First-principles data

Q: What does r²SCAN give for InP in F-43m, no. 216 (strained along the (100) plane normal, no lateral cell relaxation)?
A: The P-wave modulus M at small strain is 98.0 GPa.

Task: estimate the r²SCAN result for Ta in Im-3m (in uniaxial strain normal to (111), lateral lattice held).
Answer: P-wave modulus M at small strain 301 GPa

Q: What does r²SCAN give for Ir in Fm-3m, no. 225 (strained along the (111) plane normal, no lateral cell relaxation)?
A: The P-wave modulus M at small strain is 750 GPa.

Task: estimate the r²SCAN result for TiN in Fm-3m, no. 225 (strained along the (111) plane normal, no lateral cell relaxation).
Answer: P-wave modulus M at small strain 542 GPa

Task: estimate the r²SCAN result for SiO2 in P3_121, no. 152 (trigonal α-quartz lattice, 1D strain along the (11-20) plane normal, transverse lattice vectors frozen).
Answer: P-wave modulus M at small strain 85.0 GPa

Task: estimate the r²SCAN result for TiSi2 in Fddd, no. 70 (C54 phase, lattice parameters b < a < c, loaded normal to the (001) planes, cell laterally clamped).
Answer: P-wave modulus M at small strain 440 GPa

Task: estimate the r²SCAN result for Si3N4 in P63/m (β-Si3N4-type structure, in uniaxial strain normal to (10-10), lateral lattice held).
Answer: P-wave modulus M at small strain 441 GPa

Task: estimate the r²SCAN result for Mo in Im-3m, no. 229 (strained along the (111) plane normal, no lateral cell relaxation).
Answer: P-wave modulus M at small strain 405 GPa